Simulation summary

When ordered Ga₀.₇₅Al₀.₂₅N in No. 8 is calculated with r2SCAN shifted to the HSE06 gap, the n∞ is 2.16, the high-frequency relative permittivity is 4.67, the 589 nm refractive index is 2.22, the Δn(λ → ∞) is 0.029, the optical anisotropy Δn (589 nm) is 0.033 and the Abbe number is 29.
When C₅H₂F₄N₂ in No. 14 is calculated with r2SCAN+rVV10, the n(F 2p) per atom summed over filled states is 5.3 and the VBM-referenced center of mass of the occupied F 2p partial DOS is -6.34 eV.
When CaLaGa3 in Cmcm is calculated with r²SCAN, the nearest-neighbour Ga–Ga distance is 2.48 Å, the NN Ca–Ga separation is 3.15 Å and the NN La–Ga separation is 3.33 Å.
When the barium rhodium oxide Ba₄RhO in No. 63 is calculated with r²SCAN, the mean Bader charge on barium atoms is 0.86 e, the mean Bader charge on rhodium atoms is -1.98 e and the mean Bader charge on oxygen atoms is -1.47 e.
We ran r2SCAN+rVV10 on Cl1 H1 Se1 Zr1 in No. 160 and found that its E_f is -1.5 eV/atom.
When the Zr-Ru-Al compound Zr₃Ru₄Al in No. 47 is calculated with r²SCAN, the mean Zr Bader volume is 12.5 Å^3, the mean Ru Bader volume is 21.3 Å^3 and the mean Al Bader volume is 7.9 Å^3.
When cubic antiperovskite Ba₃AsN is calculated with HSE06, the calculated smallest direct band-gap energy Eg,dir is 0.64 eV, the calculated Eg (with SOC) is 0.59 eV and the calculated SOC-corrected minimum direct gap is 0.59 eV.
We ran r2SCAN+rVV10 on the nickel bismuth telluride NiBi₃Te in No. 11 and found that its E_f is 0.0 eV/atom.